First-principles data

According to PET-OMat-S (machine-learned potential), TaSi4C5 (space group P3m1, No. 156) has an elastic modulus C44 of 80.49 GPa, a ν (Hill average) of 0.244, a speed of sound (longitudinal, polycrystalline) of 8.398 km/s, an aggregate shear-wave velocity VS of 4.888 km/s and an elastic Debye temperature θD of 720.6 K. At the PBE level, RhCo (space group Fd-3m, No. 227) (remark: doubtful: it includes the strain energy of another functional's geometry) shows a ΔHf of 0.09 eV atom⁻¹.